Hf4Zn4Cd2Ba7O21 [Cm] was studied in DFT (r2SCAN), where its density ρ equals 7.05 g/cm^3, its energy above the convex hull of competing phases equals 94 meV per atom and its cohesion energy equals 5.59 eV atom⁻¹.

The (001) surface of Li2MgCrRe2B6P12 [Cm] (no spin) was studied in DFT (r2SCAN), where its surface energy γ equals 1.02 J/m2.

Within BSE on r2SCAN, Ca4O2F6 [P63/mmc] is found to have an oxygen K-edge XANES linear dichroic signal of 16.65 Mb and an E_CBM − E_peak for the first O K-edge XANES peak (BSE) of 6.1 eV.

BaMgPt2O6 [C2/m] was studied in DFT (r2SCAN), where its cell volume per atom equals 15.1 Å³ per atom.

Ti4Ge2N7 [R-3m] was studied in r2SCAN+rVV10, where its density ρ equals 5.35 g/cm^3, its energy above the convex hull of competing phases equals 44 meV per atom, its cohesion energy equals 6.03 eV atom⁻¹ and its DOS at EF equals 0.25 per eV per atom.

Ta2BiLaCa4O12(010) [P1] was studied in DFT (r2SCAN), where its surface energy γ equals 1.17 J/m2.

Within hybrid DFT (HSE06), TeSe5 [P1] is found to have a calculated Eg^dir of 1.81 eV and a calculated band-gap energy (incl. SOC) of 1.57 eV.

Within DFT (r2SCAN), LaHTe [P-6m2] is found to have a heat of formation of -1.49 eV atom⁻¹.

Within r2SCAN+U, Mn2Ba3O8 [R-3m] is found to have a density ρ of 5.33 g/cm^3. Measurements on it find a density of 5.25 g/cm³.

Within r2SCAN, of the electrons alone, at long wavelengths, hexagonal La2O3 is found to have an optical anisotropy Δn of 0.028 and a n of 2.110. In experiments on it, the refractive index is 2.03 (at 589 nm).

Within hybrid DFT (HSE06), MnGe4Te2 [P-3m1] is found to have a calculated energy band gap of 0.00 eV.

Within r2SCAN+U, V2AlFeO8 [P-1] (remark: without LO-TO splitting) is found to have an ω_max(Γ) of 950 cm-1.

Pt3AsTe [R-3m] was studied in r2SCAN+D4, where its cell volume per atom equals 19.5 Å³ per atom.

GeIrSe [P21/c] was studied in r2SCAN+rVV10, where its cell volume per atom equals 17.8 Å³ per atom.

Within r2SCANh, Li3Sm3Te2O12 [Ia-3d] is found to have a static dielectric constant of 10.6.

Ir2Rh4Pt3Ni3O18 [Pbam] was studied in r2SCAN+U, where its heat of formation equals -0.95 eV atom⁻¹.

Within r2SCANh, InGa2N3 [Cc] is found to have a cell volume per atom of 12.5 Å³ per atom.

Within Boltzmann transport with scattering in proportion to the density of states (r2SCAN's bands fitted to HSE06's, with spin-orbit coupling), Al2Ga2Au3CuTe8 [P-4] (temperature: 900, bands: hse06, doping: 19) is found to have a Seebeck coefficient at 900 K and an electron concentration of 10¹⁹ cm⁻³ (scattering rate proportional to the DOS) of -86 uV/K and a Seebeck coefficient at 900 K and a hole concentration of 10¹⁹ cm⁻³ (scattering rate proportional to the DOS) of 286 uV/K.

Within DFT (r2SCAN), Cd4RuPr2 [P4/nmm] is found to have a daylight transmittance at a film thickness of 10 nm of 18 %, a localized surface plasmon resonance quality factor −ε1/ε2 at 633 nm of 0.00, a spectral reflectance at 633 nm of 55 %, a polarization contrast in reflectance at 633 nm of 1 points, an imaginary part of the interband dielectric function averaged over 800–2500 nm of 30.6 and a volume-normalized absorption cross-section of a small spherical particle in water, averaged over λ = 700–1350 nm of 3.4 μm² per μm³.

Within DFT (r2SCAN), Re4W3Ti [Im-3m] is found to have a heat of formation of -0.18 eV atom⁻¹.

Within DFT (r2SCAN), Co3Fe [Pm-3m] is found to have a density ρ of 8.73 g/cm^3, an energy above the convex hull of competing phases of 97 meV per atom, a cohesion energy of 4.72 eV atom⁻¹ and a DOS at EF of 0.54 per eV per atom.

Al2Ba3Sb4 [Pnma] (temperature: 900, doping: 19) was studied in scattering in proportion to the density of states in r2SCAN with spin-orbit coupling, where its Seebeck coefficient at 900 K and an electron concentration of 10¹⁹ cm⁻³ (scattering rate proportional to the DOS) equals -411 uV/K and its Seebeck coefficient at 900 K and a hole concentration of 10¹⁹ cm⁻³ (scattering rate proportional to the DOS) equals 287 uV/K.

Ge2B2O7 [C2/m] was studied in DFT (r2SCAN), where its density ρ equals 4.97 g/cm^3, its energy above the convex hull of competing phases equals 147 meV per atom and its cohesion energy equals 5.64 eV atom⁻¹.

Within DFT (r2SCAN), Ra6LuAc(BO3)6 [R-3] (temperature: 300) is found to have a highest principal lattice thermal conductivity (LTC) at room temperature from an r2SCAN phonon BTE calculation of 0.89 W m⁻¹ K⁻¹, a lattice contribution to the thermal conductivity at room temperature (directional average, single isotope per element, r2SCAN + BTE) of 0.71 W m⁻¹ K⁻¹, a 4ph scattering rate Γ_4ph normalised by the total rate for heat-carrying modes at room temperature (BTE with r2SCAN force constants) of 15.1 %, a Λ at κ_cum/κL = 0.5 (r2SCAN phonon BTE, 300 K) of 7.6 nm, a BTE-calculated LTC along the a axis at room temperature using r2SCAN of 0.62 W m⁻¹ K⁻¹ and a BTE-calculated b-direction phonon thermal conductivity κph at room temperature in r2SCAN of 0.62 W m⁻¹ K⁻¹.

Within DFT (r2SCAN), the (100) surface of rock-salt GaAs [Fm-3m] is found to have a work function of 4.75 eV. Experimentally, GaAs (F-43m) has a work function of 4.38 eV (single crystal, (100) face, p-type).

Within r2SCAN+rVV10, SnLa2S5 [Pbam] is found to have a calculated Kane energy at the minimum direct band gap of 0.75 eV.

Sc4AsTe3 [Cmmm] was studied in DFT (r2SCAN), where its calculated energy band gap equals 0.00 eV.

PuCsO4 [P21/c] was studied in DFT (r2SCAN), where its heat of formation equals -2.42 eV atom⁻¹.

Within r2SCAN+rVV10, harmonic, Fe6GeTe6S2 [C222] is found to have a r2SCAN-calculated lowest optical vibrational frequency at Γ (minus sign for imaginary modes) of 17 cm-1, a highest Γ-point phonon frequency without LO-TO splitting (r2SCAN) of 342 cm-1, a r2SCAN frequency of the softest cell-doubling mode (imaginary shown as negative) of 9 cm-1, a most negative vibrational frequency with the r2SCAN meta-GGA (0 if all frequencies are real) of 0 cm-1, a phonon cutoff frequency from r2SCAN of 342 cm-1 and an average phonon frequency ⟨ω⟩ calculated with r2SCAN of 161 cm-1.

HgMg3Te4 [I-42m] (carriers: electrons) was studied in PBEsol, with HSE06's band energies, where its μe (best axis, full e–ph matrix elements) equals 420 cm2/V·s, its electron mobility perpendicular to the c axis in a tetragonal, trigonal or hexagonal crystal equals 420 cm2/V·s, its electron mobility μn parallel to c (tetragonal, trigonal or hexagonal symmetry) equals 340 cm2/V·s, its product of the electron mobility and the 3/2 power of the relative DOS effective mass equals 30 cm2/V·s, its τm (electrons) equals 43 fs and its abs(S) at ne = 10¹⁸ cm⁻³ (same model) equals 250 uV/K.

Within hybrid DFT (HSE06), LiSiP3 [P-421m] is found to have a heat of formation of -0.27 eV atom⁻¹.

Hf7Ni3 [P63mc] was studied in DFT (r2SCAN), where its total magnetic moment per atom equals 0.00 μB per atom.